Calculated properties

Within transition-state theory on rev-vdW-DF2//r²SCAN+rVV10, trimethylaluminium adsorbed on TiN(111), with a full layer of O in the places of the next N, and H on one O in three (0.93 nm² cell) (remark: not checked against measurements) is found to have a Arrhenius activation energy of molecular desorption (250 °C) of 1.36 eV, a log10 of the rate constant of molecular desorption in s⁻¹ (150 °C) of 3.1, a log10 of the rate constant of molecular desorption in s⁻¹ (250 °C) of 6.2, a log10 of the rate constant of molecular desorption in s⁻¹ (350 °C) of 8.3 and a log10 of the rate constant of molecular desorption in s⁻¹ (450 °C) of 9.8.
Bis(ethylcyclopentadienyl)ruthenium adsorbed on a full inhibitor layer of butylphosphonic acid (bound by BuPO3H2 + OH* → PC4H10O3* + H2O; 4.5 per nm²) on hydroxylated monoclinic ZrO<sub>2</sub>(-111) with 4.5 bridging OH nm⁻² (1.33 nm² surface unit cell) was studied in transition-state theory on rev-vdW-DF2//r²SCAN+rVV10 (remark: not checked against measurements; the reference layer relaxed to a lower form; with estimated vibrations), where its Arrhenius activation energy of molecular desorption (250 °C) equals 0.59 eV, its log10 of the rate constant of molecular desorption in s⁻¹ (150 °C) equals 11.1 and its log10 of the rate constant of molecular desorption in s⁻¹ (250 °C) equals 12.5.
1-octanethiol adsorbed on clean (110) surface of molybdenum (1.54 nm² surface unit cell) was studied in transition-state theory on r²SCAN+rVV10, where its Arrhenius activation energy of molecular desorption (250 °C) equals 2.54 eV, its log10 of the prefactor of molecular desorption in s⁻¹ (250 °C) equals 19.8, its log10 of the rate constant of molecular desorption in s⁻¹ (150 °C) equals -10.4, its log10 of the rate constant of molecular desorption in s⁻¹ (250 °C) equals -4.6, its log10 of the rate constant of molecular desorption in s⁻¹ (350 °C) equals -0.7 and its log10 of the rate constant of molecular desorption in s⁻¹ (450 °C) equals 2.0.
Within transition-state theory on rev-vdW-DF2//r²SCAN+rVV10, tricarbonyl(trimethylenemethane)ruthenium adsorbed on a full inhibitor layer of acetylacetone (enol) (bound by Hacac → C5H7O2* + ½ H2; 2.7 per nm²), less one molecule per cell, on clean (110) surface of tungsten (1.48 nm² surface unit cell) (remark: not checked against measurements; with estimated vibrations) is found to have a Arrhenius activation energy of molecular desorption (250 °C) of 4.50 eV, a log10 of the rate constant of molecular desorption in s⁻¹ (150 °C) of -33.4, a log10 of the rate constant of molecular desorption in s⁻¹ (250 °C) of -23.1 and a log10 of the rate constant of molecular desorption in s⁻¹ (350 °C) of -16.1.
MoCl5 adsorbed on a full inhibitor layer of (dimethylamino)dimethyl(octyl)silane (bound by SiMe2(nOct)(NMe2) + H* → SiC10H23* + C2H7N; 2.7 per nm²) on non-crystalline Al<sub>2</sub>O<sub>3</sub> with 7.2 surface OH groups per square nanometer (1.11 nm² surface unit cell) was studied in transition-state theory on rev-vdW-DF2//r²SCAN+rVV10 (remark: not checked against measurements; energies may be too low, as the slab itself rearranged; one patch of a glass that a learned potential made; the slab has a lower form; with estimated vibrations), where its Arrhenius activation energy of molecular desorption (400 °C) equals 0.60 eV.
TiCl4 adsorbed on a full inhibitor layer of aniline (bound by aniline + OH* → C6H6N* + H2O; 2.7 per nm²) on non-crystalline TiO<sub>2</sub> with 4.1 surface OH groups per square nanometer (1.46 nm² surface unit cell) was studied in transition-state theory on HSE06-D3(BJ)//r²SCAN+rVV10 (remark: not checked against measurements; one patch of a glass that a learned potential made; with estimated vibrations), where its Arrhenius activation energy of molecular desorption (250 °C) equals 2.20 eV, its log10 of the rate constant of molecular desorption in s⁻¹ (150 °C) equals -9.9, its log10 of the rate constant of molecular desorption in s⁻¹ (250 °C) equals -4.9 and its log10 of the rate constant of molecular desorption in s⁻¹ (350 °C) equals -1.5.
(dimethylamino)trimethylsilane adsorbed on amorphous InGaZnO4 with 6.9 OH per nm² (1.16 nm² cell) was studied in transition-state theory on rev-vdW-DF2//r²SCAN+rVV10 (remark: not checked against measurements; one patch of a glass that a learned potential made; the slab has a lower form), where its Arrhenius activation energy of molecular desorption (250 °C) equals 0.79 eV, its log10 of the rate constant of molecular desorption in s⁻¹ (150 °C) equals 9.8, its log10 of the rate constant of molecular desorption in s⁻¹ (250 °C) equals 11.7 and its log10 of the rate constant of molecular desorption in s⁻¹ (350 °C) equals 12.9.
Within transition-state theory on rev-vdW-DF2//r²SCAN+rVV10, MoCl5 adsorbed on a full inhibitor layer of acetic acid (bound by AcOH → C2H3O2* + ½ H2; 6.7 per nm²) on clean (111) surface of copper (1.48 nm² surface unit cell) (remark: not checked against measurements; the adsorbed precursor is ionized, so this holds only at about one per cell; with estimated vibrations) is found to have a Arrhenius activation energy of molecular desorption (400 °C) of 0.84 eV, a log10 of the rate constant of molecular desorption in s⁻¹ (250 °C) of 8.7, a log10 of the rate constant of molecular desorption in s⁻¹ (400 °C) of 10.6 and a log10 of the rate constant of molecular desorption in s⁻¹ (550 °C) of 11.7.
HfI4 adsorbed on a full inhibitor layer of acetic acid (bound by AcOH + OH* → C2H3O2* + H2O; 6.7 per nm²) on non-crystalline HfO<sub>2</sub> with 6.7 surface OH groups per square nanometer (1.19 nm² surface unit cell) was studied in transition-state theory on HSE06-D3(BJ)//r²SCAN+rVV10 (remark: not checked against measurements; one patch of a glass that a learned potential made; with estimated vibrations), where its Arrhenius activation energy of molecular desorption (250 °C) equals 1.85 eV, its log10 of the rate constant of molecular desorption in s⁻¹ (150 °C) equals -2.9, its log10 of the rate constant of molecular desorption in s⁻¹ (250 °C) equals 1.4 and its log10 of the rate constant of molecular desorption in s⁻¹ (350 °C) equals 4.2.
Within transition-state theory on ωB97M-V//r²SCAN+rVV10, dicarbonyl(cyclopentadienyl)cobalt adsorbed on non-crystalline SiO<sub>2</sub> with 4.1 surface OH groups per square nanometer (1.45 nm² surface unit cell) (remark: not checked against measurements; one patch of a glass that a learned potential made; the slab has a lower form) is found to have a Arrhenius activation energy of molecular desorption (250 °C) of 0.87 eV, a log10 of the rate constant of molecular desorption in s⁻¹ (150 °C) of 7.0, a log10 of the rate constant of molecular desorption in s⁻¹ (250 °C) of 9.1, a log10 of the rate constant of molecular desorption in s⁻¹ (350 °C) of 10.4 and a log10 of the rate constant of molecular desorption in s⁻¹ (450 °C) of 11.3.
Within transition-state theory on r²SCAN+rVV10, H2O adsorbed on a full inhibitor layer of aniline (bound by aniline → C6H6N* + ½ H2; 1.9 per nm²) on clean (0001) surface of ruthenium (1.57 nm² surface unit cell) (remark: this method missed its lab check on layers' densities and losses) is found to have a Arrhenius activation energy of molecular desorption (250 °C) of 0.91 eV, a log10 of the prefactor of molecular desorption in s⁻¹ (250 °C) of 16.8, a log10 of the rate constant of molecular desorption in s⁻¹ (150 °C) of 6.0, a log10 of the rate constant of molecular desorption in s⁻¹ (250 °C) of 8.1, a log10 of the rate constant of molecular desorption in s⁻¹ (350 °C) of 9.5 and a log10 of the rate constant of molecular desorption in s⁻¹ (450 °C) of 10.5.
Within transition-state theory on r²SCAN+rVV10, bis(cyclopentadienyl)dihydridomolybdenum adsorbed on a full inhibitor layer of acetylacetone (enol) (bound by Hacac + NH2* → C5H7O2* + NH3; 3.4 per nm²) on non-crystalline Si<sub>3</sub>N<sub>4</sub> with 4.3 surface NH<sub>2</sub> and 4.3 surface NH per square nanometer (1.16 nm² surface unit cell) (remark: not checked against measurements; one patch of a glass that a learned potential made; the slab has a lower form; with estimated vibrations) is found to have a Arrhenius activation energy of molecular desorption (250 °C) of 0.57 eV, a log10 of the prefactor of molecular desorption in s⁻¹ (250 °C) of 17.0, a log10 of the rate constant of molecular desorption in s⁻¹ (150 °C) of 10.2, a log10 of the rate constant of molecular desorption in s⁻¹ (250 °C) of 11.6 and a log10 of the rate constant of molecular desorption in s⁻¹ (350 °C) of 12.4.